Task: estimate the HSE06 hybrid DFT result for LiGaGe-type lithium zinc antimonide.
Answer: calculated least direct gap 1.06 eV, calculated band gap with spin-orbit coupling 0.81 eV and calculated least direct gap with spin-orbit coupling 0.87 eV

Q: What does HSE06 hybrid DFT give for C15H9ClO2 (P-1)?
A: The calculated least direct gap is 3.25 eV and the calculated band gap with spin-orbit coupling is 3.20 eV.